DFT results

Calculations on Zr substituting for Hf in TiHfCN (space group P4/mmm) (under +0.5% of biaxial strain in the (001) plane (on the ordered crystal's own axes), 12.5% Zr) with PBEsol yield a DOS within ~0.4 eV of EF of 0.287 states/eV per atom.

With PBEsol, we obtain for the (10-10) facet of Lu4IrCuZn2 (space group R-3m) (t_film = 6.9 Å) a work function of 3.41 eV.

With r²SCAN, we obtain for Sn substituting for Sb (SnSb) (site 2 of 4) in Ga3Al3As2Sb4 (space group P1) (substituted fraction x = 1/8) a lattice parameter along the a axis of 4.180 Å, a length of lattice vector b of 6.989 Å, a unit-cell edge length c of 11.24 Å, a ⟨d⟩ from the doped site to its 4 NNs of 2.625 Å and an atomic volume change ΔΩ/Ω0 of -0.058 %.

With PBE, we obtain for the (11-20) facet of Ge3C (space group R3m) (t_film = 7.3 Å) an E_surf of 0.57 J m-2.

With HSEsol, we obtain for Cd2SeTe (space group P3m1) a calculated bandgap energy of 0.91 eV.

With HSE06, we obtain for GaAl3As3Bi (space group R3m) a calculated lowest direct bandgap of 0.185 eV.

Calculations on the (001) surface of rock-salt LaAs (space group Fm-3m) (12.2 Å film) with r²SCAN yield an IP of 3.82 eV.

Calculations on a sheet of 2H-WTe2 (space group P63/mmc) (1 layer) with r²SCAN+rVV10 yield an average nearest-neighbor distance of 2.721 Å, a separation of the outermost nuclei along the surface normal of 3.596 Å and a lattice parameter along the a axis of 3.538 Å.

Calculations on a neutral Ca monovacancy (VCa) in Li2CaSiO4 (space group I-42m) (32-site supercell, all Δμ = 0 relative to the elemental phases) with PBEsol yield a formation enthalpy of 9.32 eV.

Calculations on the (001) facet of rock-salt MgS (t_film = 15.7 Å) with PBEsol yield a conduction band minimum below the vacuum level of 2.79 eV.

Calculations on a neutral Sc-on-Mg antisite (ScMg) in MgScAlO4 (space group R3m) (supercell size: 28 atoms) with PBEsol yield an average outward displacement of the defect's nearest neighbors of 0.016 Å and a largest displacement of a host atom of 0.087 Å.

As measured, bulk LiGaO2 (Pna21) has a band gap of 5.2 eV. Calculations on the (001) surface of LiGaO2 (space group P41212) (6.4 Å film) with HSE06@PBE yield a calculated lowest direct bandgap of 4.381 eV.

With PET-OMAD-S (machine-learned potential), we obtain for beta-Nb2N a volume of 13.2 Å³ per atom.

Calculations on a neutral interstitial Cu atom (Cu_{i}) in GaAlN2 (space group Cm) (supercell size: 36 atoms) with PBE+D3(BJ) yield a calculated largest gap near EF of 2.408 eV and a calculated E_gap (HOMO-LUMO) of 0.000 eV.

With PBE, we obtain for the (110) facet of WMoSi4 (space group Cmme) (t_film = 7.9 Å) a DOS within ~0.2 eV of EF of 0.438 states/eV per atom.

With r²SCAN+D3(BJ)-ATM, we obtain for the (11-20) facet of Cd3Hg2S3Se2 (space group R3m) (t_film = 6.4 Å) (remark: doubtful: it includes the strain energy of another functional's geometry) an E_surf of 0.45 J m-2.

Calculations on a two-dimensional (2D) nanosheet of WSeTe (space group P-3m1) (2 layers thick) with HSE06@PBE (remark: doubtful) yield an IP of 5.47 eV.

Calculations on Nb substituting for Ta (NbTa) in TaMo3N4 (space group P-6m2) (substituted fraction x = 1/4) with PET-MAD-S 1.6 (machine-learned potential) yield a ΔE_sub of -0.15 eV.

Calculations on the (100) facet of Al3PAs2 (space group I-4m2) (t_film = 9.9 Å) with RPBE yield a calculated lowest direct bandgap of 1.133 eV.

With RPBE, we obtain for Ge substituting for Sb (GeSb) in Ga3As2Sb (space group P3m1) (substituted fraction x = 1/4) (remark: doubtful: it includes the strain energy of another functional's geometry) a ΔE_sub of 0.38 eV.

Calculations on a two-dimensional (2D) nanosheet of NbSnS4 with RPBE yield a work function of 5.62 eV.

Calculations on the (11-20) facet of Mg2CdZn2S5 (space group R3m) (t_film = 3.9 Å) with PBEsol yield an average nearest-neighbor distance of 2.305 Å, an extent of the slab's atomic coordinates along the surface normal of 2.417 Å and a shortest interatomic distance of 2.201 Å.

With PBEsol, we obtain for the (010) facet of FeNiB2 (space group Amm2) (t_film = 8.6 Å) a DOS within ~0.2 eV of EF of 0.571 states/eV per atom, a spin polarization around the Fermi energy of -24.14 % and a maximum atom-resolved spin moment of 1.677 μB.

With HSE06@PBE, we obtain for the (010) facet of Ga2Al2P3As (space group Cm) (t_film = 7.9 Å) a calculated lowest direct bandgap of 2.329 eV.